Task: estimate the PBEsol result for Ca$_2$H$_3$F in Pmc2$_1$.
Answer: formation energy -1.43 eV per atom

Q: What does r2SCAN+D4 give for the (010) facet of double perovskite Sr$_2$LuBiO$_6$ (t$_{film}$ = 5.9 Å)?
A: The surface energy is 1.34 J/m².

Q: What does PET-MAD-S 1.6 (machine-learned potential) give for V3Rh2 in I4/mmm?
A: The lowest optical phonon at the zone centre (negative if imaginary) is 100.8 cm⁻¹.

Task: estimate the HSE06 result for an Al$_{Sn}$ center in Pb$_5$SnS$_5$Te in P3m1 (site fraction 1/4) (remark: doubtful: the cells may differ in a second way, such as a distortion that only some of them made, so their differences needn't come from the stated change).
Answer: calculated widest gap near the Fermi level 0.989 eV

Q: What does PBEsol+DMFT give for a Ti$_{Lu}$ center in LuFe$_2$ in P6$_3$/mmc (8.33% Ti doping)?
A: The largest lasting moment of a d shell in the paramagnet is 1.015 μB and the largest instantaneous moment of a d shell is 2.035 μB.

Task: estimate the PBEsol result for an Al$_{Zn}$ center (site 1 of 4) in Ti$_3$NbZn$_8$ in P3m1 (site fraction 1/24).
Answer: density of states within about 0.4 eV of the Fermi level 0.801 states/eV per atom, spin polarisation near the Fermi level -10.91 %, net spin moment of the cell 8.461 μB and largest spin moment on one atom 0.969 μB

Task: estimate the PBEsol result for Ga substituting for Sn in a sheet of Sn2HfF8 (1 in 8) (remark: doubtful).
Answer: electron affinity 3.93 eV

Q: What does mBEEF give for the (11-20) facet of CaMgAu$_2$ in R-3m (t$_{film}$ = 7.0 Å)?
A: The density of states within about 0.2 eV of the Fermi level is 0.378 states/eV per atom.

Q: What does r2SCAN+D3(BJ)-ATM give for the (010) surface of K2AuAgO4 in Amm2 (10.7 Å film)?
A: The electron affinity is 3.61 eV.

Task: estimate the r²SCAN result for an Y$_{In}^{0}$ center in YPd$_9$In$_2$ in P4/mmm (24-atom simulation cell, with respect to the elemental phases).
Answer: formation energy -1.67 eV

Q: What does WC give for the (110) surface of Nb3Ag2 in I4/mmm (4.7 Å film)?
A: The density of states within about 0.2 eV of the Fermi level is 0.886 states/eV per atom.

Q: What does PBEsol give for the (100) facet of BaAu$_2$Ga$_2$ in I4/mmm (t$_{film}$ = 6.8 Å)?
A: The surface energy is 0.84 J/m².